## normal Si–Si bond in the vicinity of the Si0.5Ge0.5(001)/SiO2 interface (Si0.5Ge0.5 at the in-plane lattice constant of Si), 1.6 Å into the Si0.5Ge0.5 from interface 1, total charge 0, reaction: Si-Si + NH3 → Si-NH2 + H-Si
RPBE results
remark: one path at one site in one model; an end point may not be fully relaxed; not checked against measurements
E_TS − E(site⁰) − E(NH3, gas): 3.49 eV
energy change from the isolated neutral site and gaseous NH3 to the final state: 1.96 eV